DFT results

Nb₂VC₃ (space group C2/m) was studied in r²SCAN, where its formation energy equals -0.56 eV/atom. YBi3O6 (space group P1) (no spin) was studied in r²SCAN, where its formation energy equals -1.87 eV/atom. Ag₂CdSiTeSe₃ (space group P1) was studied in r²SCAN+rVV10, where its formation energy equals -0.35 eV/atom. Ag₂CdSnSeS₃ (space group Pc) was studied in HSE, where its formation energy equals -0.46 eV/atom. Within r²SCAN, MgPtZn (space group Cmcm) is found to have a formation energy of -0.65 eV/atom. Ba₁₅Hf₁₆SnO₄₈ (space group R3m) (spin-restricted) was studied in r²SCAN0, where its formation energy equals -3.64 eV/atom. ordered Cd₀.₇₅Zn₀.₂₅S (space group Pmn2₁) was studied in HSE, where its formation energy equals -0.82 eV/atom. SmAlO3 (space group Pnma) was studied in HSE, where its formation energy equals -3.43 eV/atom. In experiments on it, the formation enthalpy is -1790 kJ/mol (perovskite, 298 K).